DFT results

formula & system & functional & remark & result \\
\hline
RuO4 on bare h-La2O3(0001) & adsorbed as the whole molecule, 0.83 per square nanometre & ωB97M-V//r2SCAN+rVV10 & not checked against measurements & adsorption energy (negative if bound) -0.92 eV \\
CO2 on a-HfO2 with 6.7 F per nm² & adsorbed as the whole molecule, 0.84 per square nanometre & r2SCAN+rVV10 & not checked against measurements; one small patch, and a learned potential made the glass; the surface is metastable, as it has a lower form; a bond of the surface opens & adsorption energy (negative if bound) -0.62 eV \\
CH3CH2I* on PF3-precovered Rh(111), 3.0 PF3 nm⁻² & 1.01 nm² of surface per periodic cell & r2SCAN+rVV10//rev-vdW-DF2 & the same calculation in rev-vdW-DF2 missed its lab check on clean surfaces; the slab's lower magnetic state isn't used & adsorption energy (negative if bound) -1.65 eV; change in adsorption energy from the clean surface (positive if weaker) -0.09 eV \\
CH3CH(CH3)NCHCH3 adspecies on the Al termination of Ni2Al3(10-11) & - & r2SCAN+rVV10//rev-vdW-DF2 & the same calculation in rev-vdW-DF2 missed its lab check & adsorption energy (negative if bound) -2.36 eV; formation energy (against CH4(g), NH3(g) and H2(g)) 2.77 eV \\
SiH2Cl2 adsorbed on Si-terminated tetragonal WSi2(112) precovered with 4.8 CH3 per nm² & 1.24 nm² cell & optB88-vdW//rev-vdW-DF2 & the same calculation in rev-vdW-DF2 missed its lab check on clean surfaces & adsorption energy (negative if bound) -0.36 eV; change in adsorption energy from the clean surface (positive if weaker) 0.10 eV \\
Al(CH3CH(CH2)CH3)3 adsorbed on Al-terminated θ-CuAl2(001) precovered with 1.1 iPr-amd per nm² & 1.83 nm² cell, iPr-amd: N,N'-diisopropylacetamidinate & r2SCAN+rVV10//rev-vdW-DF2 & the same calculation in rev-vdW-DF2 missed its lab check on clean surfaces; an adsorbed state may be short-lived & adsorption energy (negative if bound) -0.87 eV \\
Cl/TaSi2(10-12) (adatom, Si-terminated surface, preadsorbed F at 15.7 nm⁻²) & 1.53 nm² of surface per periodic cell & rev-vdW-DF2 & this method missed its lab check on clean surfaces; the surface itself rearranges; the layer rearranges into a lower form than its reference; the search may have missed a lower arrangement of the layer; may include a further rebuilding of the surface & adsorption energy (negative if bound) -2.61 eV; change in adsorption energy from the clean surface (positive if weaker) 1.02 eV \\
Si2H6(ads) on (Ni,Si)-terminated NiSi(111) with PF3(ads) already present at 2.6 nm⁻² & 1.16 nm² of surface per periodic cell & RPBE//rev-vdW-DF2 & the same calculation in rev-vdW-DF2 missed its lab check on clean surfaces & adsorption energy (negative if bound) 0.35 eV \\
MgCp2 adsorbed on amorphous SiO2 with 4.1 OH per nm² & adsorbed as the whole molecule, 0.69 per square nanometre & rev-vdW-DF2//r2SCAN+rVV10 & the same calculation in r2SCAN+rVV10 missed its lab check; partly dissociated, with a bond stretched by over 18%; one small patch, and a learned potential made the glass; the surface is metastable, as it has a lower form & adsorption energy (negative if bound) -1.05 eV \\
WF6 adsorbed on AlN(0001), with three F for every four top Al atoms & coverage 1.00 per nm², intact & HSE06-D3//r2SCAN+rVV10 & not checked against measurements; the slab has an unscreened polarization field; a bond of the surface opens & adsorption energy (negative if bound) -2.22 eV \\
BH3 coadsorbed with acac on Ru(10-15) (acac preadsorbed at 1.8 nm⁻²) & 1.69 nm² cell, acac: acetylacetonate & optB88-vdW//rev-vdW-DF2 & the same calculation in rev-vdW-DF2 missed its lab check on clean surfaces & adsorption energy (negative if bound) -2.74 eV \\
Ti(NMe2)4 adsorbed on bare Si0.5Ge0.5(100), with buckled dimers (p(2×2)) & adsorbed as the whole molecule, 0.82 per square nanometre & ωB97M-V//r2SCAN+rVV10 & the same calculation in r2SCAN+rVV10 missed its lab check; partly dissociated, with a bond stretched by over 18%; one random arrangement of the alloy & adsorption energy (negative if bound) -3.53 eV \\
N2H4 adsorbed on Si(110), with one H on each top Si atom & coverage 0.80 per nm², intact & rev-vdW-DF2//r2SCAN+rVV10 & not checked against measurements & adsorption energy (negative if bound) -0.25 eV \\
RuCp2 adsorbed on hydroxylated monoclinic ZrO2(001), with 7.5 bridging OH per nm² & adsorbed as the whole molecule, 0.93 per square nanometre & ωB97M-V//r2SCAN+rVV10 & not checked against measurements & adsorption energy (negative if bound) -0.79 eV \\
CH3CH(CH3)OH adsorbed on Ir(111) already carrying 7.8 Cl adatoms per square nanometre & 1.03 nm² of surface per periodic cell & RPBE//rev-vdW-DF2 & the same calculation in rev-vdW-DF2 missed its lab check on clean surfaces; the layer rearranges into a higher form than its reference, and a lower one may exist; the search may have missed a lower arrangement of the layer & adsorption energy (negative if bound) 0.80 eV; change in adsorption energy from the clean surface (positive if weaker) 0.77 eV \\
(dimethylamino)trimethylsilane adsorbed on clean Cu(110) & adsorbed as the whole molecule, 0.93 per square nanometre & rev-vdW-DF2 & the same calculation in r2SCAN+rVV10 missed its lab check & adsorption energy (negative if bound) -1.01 eV \\